1. MgRh4Zn3 (R-3m), (11-20) surface, 6.4 Å film: HSE calculated band-gap energy 0.00 eV
2. Cu₂CdSiS₂Te₂ (C2, monoclinic), P(Te) center, 1 in 8: HSE calculated largest energy gap near the Fermi level 1.639 eV, calculated electronic gap between occupied and empty levels 0.000 eV
3. Ba₂LuBiO₆ (C2/m, monoclinic), neutral V(O) center (4-fold site), 30-atom cell, from the pure elements: r2SCAN+rVV10 ΔE_f 3.03 eV
4. FeCo₃Pd₂ (P3̄m1, trigonal), (101̄0) facet, 4.5 Å film: r2SCAN+rVV10 density of states within about 0.2 eV of the Fermi energy 0.756 states/eV per atom, spin polarization near E_F -63.45 %, maximum local spin moment 3.095 μB
5. Mg₂NiAl₃ (P6₃/mmc, hexagonal), neutral V(Al) center, 36-atom cell, from the pure elements: r2SCAN+rVV10 (remark: doubtful: it includes the strain energy of another functional's geometry) ΔE_f 1.12 eV
6. CaCuAs (P6̄m2, hexagonal): HSE density of states within about 0.2 eV of the Fermi energy 0.142 states/eV per atom
7. CaCuO2 (P4/mmm), Cd substituting for Cu, 12.5% Cd: LDA+U density of states within about 0.4 eV of the Fermi energy 0.155 states/eV per atom
8. Ti₃Sn (Pm3̄m, cubic), Hf(Sn) center, 1 in 8: HSE energy of substitution 1.68 eV
9. rocksalt ScSe, In(Sc) center, 1 in 16: GGA-PBEsol (remark: doubtful) energy of substitution 2.91 eV
10. Sc₅Ir₄Pd (P4/mmm, tetragonal), (110) facet, 4.5 Å film: GGA-PBEsol specific surface energy 1.76 J/m^2
11. Nb₃WMo₂ (Imma, orthorhombic), (001) facet, 20.3 Å film: SG4 (remark: doubtful: it includes the strain energy of another functional's geometry) specific surface energy 3.03 J/m^2
12. ordered Hf₀.₄Zr₀.₆N (I4/mmm, tetragonal), neutral V(Hf) center, 50-atom cell, from the pure elements: GGA-PBEsol ΔE_f 2.45 eV
13. CaBiO₂I (Cmcm, orthorhombic), (110) facet, 20.9 Å film: TM ionization potential 5.41 eV
14. Pd₆NiIn₅ (Immm, orthorhombic), (001) facet, 19.4 Å film: r2SCAN+rVV10 specific surface energy 1.11 J/m^2
15. SrPtZn (P-62m), (10-10) surface, 18.8 Å film: r²SCAN calculated band-gap energy 0.00 eV
16. Au₄Al (I4/m, tetragonal): WC density of states within about 0.4 eV of the Fermi energy 0.274 states/eV per atom
17. SrIn5 (F-43m), neutral Sr vacancy, 24-atom cell, In-rich: r2SCAN+rVV10 ΔE_f 0.99 eV
18. Pt₆Pd₄Si₅ (C2, monoclinic), Co(Pt) center (site 5 of 6), 1 in 12: GGA-PBEsol density of states within about 0.4 eV of the Fermi energy 0.353 states/eV per atom
19. SnPt₂O₆, two-dimensional structure: GAM electron affinity (EA) 5.24 eV
20. VPd4Cu3 (Pmma), neutral Pd-on-V antisite, 32-atom cell, from the pure elements: GGA-PBEsol (remark: doubtful: the cells may be in different spin or electronic states, so their differences needn't come from the stated change) ΔE_f 0.24 eV
21. AgZnVO₄ (I4̄, tetragonal), (100) facet, 7.6 Å film: PBEsol+U (remark: doubtful: it includes the strain energy of another functional's geometry) specific surface energy 0.55 J/m^2
22. Zr₈CN₇ (P4/mmm, tetragonal), neutral V(N) center (site 3 of 4), 32-atom cell, from the pure elements: PET-MAD-S 1.6 (machine-learned potential) ΔE_f 3.26 eV
23. NiB₄ (R3̄m, rhombohedral), (112̄0) facet, 5.8 Å film: PET-OMat-S (machine-learned potential) specific surface energy 2.00 J/m^2
24. Ca₃Bi₂Sb (P3̄1m, trigonal), neutral V(Bi) center, 36-atom cell, from the pure elements: GGA-PBEsol (remark: doubtful) ΔE_f 0.91 eV
25. ZrSn2S6 (P-31m), I substituting for S, 1 in 18: DFT-LDA (remark: doubtful: it includes the strain energy of another functional's geometry) energy of substitution -0.43 eV
26. ZrPd2Al5 (I4/mmm), (100) surface, 10.2 Å film: BEEF-vdW (remark: doubtful: it includes the strain energy of another functional's geometry) specific surface energy 1.67 J/m^2
27. HfPdCu (I4mm), (110) surface, 7.1 Å film: r²SCAN specific surface energy 1.71 J/m^2
28. La₄SnPTe₂ (P2/m, monoclinic), neutral Te(Sn) center, 32-atom cell: GGA-PBEsol density of states within about 0.4 eV of the Fermi energy 0.423 states/eV per atom
29. ordered In₀.₂₅Al₀.₇₅As (P4̄m2, tetragonal), neutral V(As) center (site 5 of 5), 32-atom cell: EV93 calculated largest energy gap near the Fermi level 0.482 eV, calculated electronic gap between occupied and empty levels 0.000 eV
30. CaCu2Zn9 (P6/mmm), Al substituting for Zn (8-fold site), 1 in 27: r2SCAN+D3(BJ) density of states within about 0.4 eV of the Fermi energy 0.223 states/eV per atom
31. NiAs-type PdTe, Cl(Te) center, 1 in 16: optB88-vdW (remark: doubtful: it includes the strain energy of another functional's geometry) energy of substitution -0.12 eV
32. LaTaN2O (Pmc21), (110) surface, 9.9 Å film: HISS (remark: doubtful: it includes the strain energy of another functional's geometry) specific surface energy 1.90 J/m^2